second intermediate in the aqueous cleavage of the Zr-O bond of ZrF3-OSi(OH)3 (a cluster model of a silicate of Zr) by F⁻, 3 further explicit waters, etchant at 1 mol/L, a path on which the metal first binds the new group; at this point: with the bond whole and a new group other than water on the metal | ωB97M-V/SMD//B3LYP-D4 | Zr-O Wiberg bond order (bond to the leaving group) 0.30 | intrinsic atomic orbital charge on the central Zr 1.86 e | intrinsic atomic orbital charge on the leaving O -0.87 e